Simulation summary

With r2SCAN+D4, we obtain for a (10-11) slab of RaSb$_2$O$_6$ in P-31m (film 11.0 angstroms in thickness) an electron affinity (EA) of 4.0 eV. Calculations on a film, in (11-20) orientation, of Ca$_2$SF$_2$ (slab thickness of about 10 Å, indexed in the ordered cell, Ca atoms nearest the surface replaced with Pb) with HSEsol yield an electron affinity (EA) of 2.5 eV. With PBEsol, we obtain for the (010) surface of CaScAuTe3 in P21/m (10.3 Å film) an electron affinity (EA) of 4.3 eV. Calculations on the (100) surface of IrBiS in Pca21 (6.1 Å film) with MVS yield an electron affinity (EA) of 4.2 eV. With rVV10, we obtain for a two-dimensional structure of GeAs$_2$ in Pbam (2 monolayers) an electron affinity (EA) of 4.4 eV. With PBEsol, we obtain for a (100) slab of NaBeP in P4/nmm (film 7.5 angstroms in thickness) an electron affinity (EA) of 2.5 eV. Calculations on a (100) slab of La$_2$SbTe$_3$ in P4/nmm (film 8.8 angstroms in thickness) with r²SCAN yield an electron affinity (EA) of 4.4 eV. With HSE06, we obtain for a (110) slab of GeSiC in I4$_1$md (film 4.7 angstroms in thickness) an electron affinity (EA) of 2.9 eV. With HISS, we obtain for a film, in (11-20) orientation, of KCuTe (slab thickness of about 11 Å, indexed in the ordered cell, K atoms nearest the surface replaced with Cs) an electron affinity (EA) of 1.6 eV. Calculations on a (010) slab of Ga$_5$PSb$_4$ in Imm2 (film 10.6 angstroms in thickness) with r²SCAN yield an electron affinity (EA) of 4.1 eV. With HSE06+D3(BJ), we obtain for a two-dimensional structure of Bi$_5$SbS$_3$Te$_6$ in Cm (1-layer) (remark: doubtful) an electron affinity (EA) of 4.3 eV. With HSE06, we obtain for a (010) slab of K$_2$Li$_3$Br$_5$ in C2/m (film 4.2 angstroms in thickness) an electron affinity (EA) of 1.8 eV. Calculations on a (11-20) slab of GaBAs$_2$ in P3m1 (film 7.3 angstroms in thickness) with PBEsol yield an electron affinity (EA) of 4.2 eV. Calculations on a (010) slab of TiTaO$_4$ in P2$_1$/c (film 9.4 angstroms in thickness) with HSE12s yield an electron affinity (EA) of 4.1 eV. With rVV10, we obtain for a two-dimensional structure of Pt$_2$SSe$_3$ in Pm (1-layer) (remark: doubtful) an electron affinity (EA) of 4.8 eV. Calculations on a film, in (001) orientation, of CuBiO$_3$ (slab thickness of about 13 Å, indexed in the ordered cell, Bi atoms nearest the surface replaced with Sb) with PBEsol yield an electron affinity (EA) of 5.7 eV. Calculations on the (101) surface of RbCaF3 in P4/mbm (14.5 Å film) with r²SCAN yield an electron affinity (EA) of 1.5 eV. With MS2, we obtain for a two-dimensional structure of WMoSe$_2$Te$_2$ in Cm (3 monolayers) (remark: doubtful) an electron affinity (EA) of 3.9 eV. Calculations on a (010) slab of CsAsH in C2/m (film 8.5 angstroms in thickness) with r²SCAN yield an electron affinity (EA) of 2.2 eV. With PBEsol, we obtain for a (110) slab of CaBiO$_2$I in Cmcm (film 15.7 angstroms in thickness) an electron affinity (EA) of 2.3 eV. With HSE06, we obtain for a film, in (110) orientation, of PbO$_2$ (thickness ≈ 9 Å, S substituted for the outermost O) an electron affinity (EA) of 6.0 eV. With HSE06, we obtain for a (100) slab of SrCaZnAs$_2$ in Cmc2$_1$ (film 8.5 angstroms in thickness) an electron affinity (EA) of 2.9 eV. Calculations on a (11-20) slab of RaGaAs in P3m1 (film 13.1 angstroms in thickness) with HSE06 yield an electron affinity (EA) of 2.6 eV. Calculations on a (11-20) slab of In$_3$Al$_2$P$_3$Sb$_2$ in R3m (film 4.2 angstroms in thickness) with HSEsol yield an electron affinity (EA) of 3.6 eV.